DFT results

According to r²SCAN molecular dynamics, the recoil ejection of Cl from the surface of aminated monoclinic HfO2(001), with 3.8 bridging NH2 and 3.8 bridging OH per nm², then modified (added HCl: 0.9 per nm²) (kick along the outward normal to the Cl atom, which has 1 Cl-Hf bond to the surface and lies 0.25 Å below the highest atom, 1.06 nm² cell at 0 K) (remark: not checked against measurements; it probably comes clear as an ion, and the cost of making it neutral is counted) has a recoil ejection threshold of 6.05 eV and a threshold recoil energy divided by the unrelaxed removal energy of 1.09.
According to r²SCAN molecular dynamics, the recoil ejection of Cl from the surface of Si(111), with one H on each top Si atom, then modified (added HCl: 3.5 per nm²) (kick along the outward normal to the Cl atom, which has 1 Cl-Si bond to the surface and is outermost, 1.15 nm² cell at 0 K) (remark: this method missed its lab check on differences between elements' cohesive energies) has a threshold recoil energy at which the Cl leaves as Cl$_{3}$Si of 4.07 eV.
At the r²SCAN molecular dynamics level, the recoil ejection of F from the surface of α-Al$_{2}$O$_{3}$(0001), clean to start with, with oxygen replaced by 2 fluorine atoms at 2.9 per nm² (kick along the outward normal to the F atom, which has 2 F-Al bonds to the surface and lies 0.32 Å below the highest atom, 1.37 nm² cell at 0 K) (remark: not checked against measurements; the fragment may still share charge with the slab where its flight was stopped) shows a recoil ejection threshold of 9.78 eV and a threshold recoil energy divided by the unrelaxed removal energy of 1.27.